{"compound": "Fr2MnCl4", "space_group": "No. 139", "method": "HSE06", "calculated widest gap near the Fermi level [eV]": 5.037, "calculated gap between filled and empty levels [eV]": 5.037, "largest spin moment on one atom [μB]": 4.606}
{"compound": "6R-TaS2", "space_group": "No. 160", "system": "substitutional F on the S site (FS) (site 4 of 4), 1 in 16", "method": "r2SCAN+D3(BJ)", "substitution energy [eV]": -1.70}
{"compound": "Zr2TiSe3Te3", "space_group": "P3m1", "system": "P substituting for Se (site 3 of 3), 1 in 12", "method": "r2SCAN+D3(BJ)", "substitution energy [eV]": 1.82}
{"compound": "Li2BaSiTe4", "space_group": "I-42m", "system": "(100) surface, 7.5 Å film", "method": "SOGGA", "ionization potential [eV]": 5.52}
{"compound": "Sr2Ni3", "space_group": "Immm", "system": "(100) surface, 4.2 Å film", "method": "HSE06", "density of states within about 0.2 eV of the Fermi level [states/eV per atom]": 0.765}
{"compound": "Mg3TaPd4", "space_group": "P4/mmm", "method": "MACE-MPA-0 (machine-learned potential)", "elastic constant C44 [GPa]": 68.70, "Poisson's ratio (Hill average)": 0.306, "longitudinal speed of sound in a polycrystal [km/s]": 4.540, "transverse speed of sound in a polycrystal [km/s]": 2.402, "elastic Debye temperature [K]": 315.8}
{"compound": "BaIr2Sn2", "space_group": "No. 129", "system": "(1 0 0) surface, 4.5 Å film", "method": "PBEsol", "density of states within about 0.2 eV of the Fermi level [states/eV per atom]": 0.557}
{"compound": "V3Cr5", "space_group": "P4/mmm", "system": "(110) surface, 10.1 Å film", "method": "r2SCAN", "density of states within about 0.2 eV of the Fermi level [states/eV per atom]": 0.851}
{"compound": "Ca2PdH4", "space_group": "No. 139", "method": "PBEsol", "calculated smallest direct gap [eV]": 0.685}
{"compound": "SrAl4O7", "space_group": "No. 15", "system": "substitutional Na on the Sr site (NaSr), 1 in 4", "method": "PBEsol", "substitution energy [eV]": 5.22}
{"compound": "Na2AuSn3", "space_group": "P63/mmc", "system": "neutral Na vacancy (16-fold site), 24-atom cell, from the pure elements", "method": "PET-OMAD-S (machine-learned potential)", "formation energy [eV]": 1.13}
{"compound": "MoRu6Al5", "space_group": "No. 71", "method": "r2SCAN+D3(BJ)", "calculated band gap [eV]": 0.00}
{"compound": "ordered SrSn0.75Si0.125Ge0.125", "space_group": "No. 42", "method": "MACE-MPA-0 (machine-learned potential)", "volume [Å³ per atom]": 33.4}
{"compound": "ScZrTiNbC4", "space_group": "No. 74", "method": "r2SCAN", "volume [Å³ per atom]": 11.7}
{"compound": "ZnInAsSe", "space_group": "No. 160", "system": "substitutional Cd on the Zn site (CdZn), 1 in 7", "method": "SevenNet-0 (machine-learned potential)", "substitution energy [eV]": 0.04}
{"compound": "Y4AgZn", "space_group": "No. 123", "method": "PBEsol", "remark": "without LO-TO splitting", "highest zone-center phonon frequency [cm⁻¹]": 145}
{"compound": "LiNbO2", "space_group": "No. 194", "method": "HSE06+SOC", "calculated widest gap near the Fermi level [eV]": 2.396, "calculated gap between filled and empty levels [eV]": 2.396}
{"compound": "La2AuZnSi2", "space_group": "No. 187", "system": "(11-20) surface, 10.6 Å film", "method": "r2SCAN+SOC", "work function [eV]": 3.61}
{"compound": "Mg3Sn5O8", "space_group": "No. 35", "system": "two-dimensional crystal, 1 layer", "method": "SevenNet-0 (machine-learned potential)", "remark": "doubtful: it includes the strain energy of another functional's geometry", "formation energy [eV per atom]": -1.65}
{"compound": "Li2NiO2", "system": "(0001) surface slab, about 10 Å thick, with Ag for the outermost Li", "method": "PBEsol+SOC", "net magnetic moment [μB per atom]": 0.32}
{"compound": "MgPtO3", "space_group": "No. 161", "system": "substitutional Cu on the Mg site (CuMg), 1 in 8", "method": "PBEsol", "reflectance at 589 nm [%]": 40.60, "refractive index at 589 nm": 4.071, "refractive index at 193 nm": 1.252, "extinction coefficient at 193 nm": 1.105}
{"compound": "TaCo2", "space_group": "No. 227", "system": "substitutional Mn on the Ta site (MnTa), 25% Mn", "method": "mBEEF", "density of states within about 0.4 eV of the Fermi level [states/eV per atom]": 0.815, "spin polarisation near the Fermi level [%]": -9.76, "net spin moment of the cell [μB]": 13.63, "largest spin moment on one atom [μB]": 3.624}
{"compound": "RbH", "space_group": "Pm-3m", "system": "Ba substituting for Rb, 1 in 16", "method": "HSE06", "remark": "doubtful", "net spin moment of the cell [μB]": 0.250, "largest spin moment on one atom [μB]": 0.034}
{"compound": "CrZnSF5", "space_group": "No. 1", "system": "neutral F monovacancy (VF) (site 8 of 10), 32-atom cell", "method": "r2SCAN", "net spin moment of the cell [μB]": 13, "largest spin moment on one atom [μB]": 2.576}
{"compound": "Hf6NbC4N3", "space_group": "No. 8", "system": "neutral Hf monovacancy (VHf) (site 4 of 6), 42-atom cell, from the pure elements", "method": "PBEsol", "formation energy [eV]": 8.86}
{"compound": "Cd4Zn2Se3Te3", "space_group": "No. 156", "system": "substitutional Cu on the Cd site (CuCd) (site 3 of 4), 1 in 12", "method": "PET-MAD-S 1.6 (machine-learned potential)", "substitution energy [eV]": 1.08}
{"compound": "Nb8V2Mo", "space_group": "No. 12", "method": "MACE-MPA-0 (machine-learned potential)", "shear modulus (Hill average) [GPa]": 29.78, "Young's modulus (Hill average) [GPa]": 84.56, "Poisson's ratio (Hill average)": 0.420, "longitudinal speed of sound in a polycrystal [km/s]": 5.104, "transverse speed of sound in a polycrystal [km/s]": 1.897, "elastic Debye temperature [K]": 248.5}
{"compound": "epsilon-Ti2N", "system": "neutral Ti monovacancy (VTi), 24-atom cell", "method": "PBEsol", "density of states within about 0.4 eV of the Fermi level [states/eV per atom]": 0.615}
{"compound": "TiCrP8", "space_group": "No. 5", "method": "MS0", "remark": "doubtful", "energy of mixing from CrP4 and TiP4 in the C2/c structure [meV/atom]": -12.68}
{"compound": "Fe8Al7Pt", "space_group": "No. 227", "system": "far pair", "method": "PBEsol", "remark": "doubtful", "density of states within about 0.4 eV of the Fermi level [states/eV per atom]": 1.163, "spin polarisation near the Fermi level [%]": -38.23, "net spin moment of the cell [μB]": 8.7, "largest spin moment on one atom [μB]": 1.226}
{"compound": "AcLaTl2Se4", "space_group": "No. 10", "method": "r2SCAN", "bulk modulus [GPa]": 37}
{"compound": "SrMg2AuGa", "space_group": "I4mm", "system": "(100) surface, 4.4 Å film", "method": "r2SCAN", "calculated band gap [eV]": 0.00}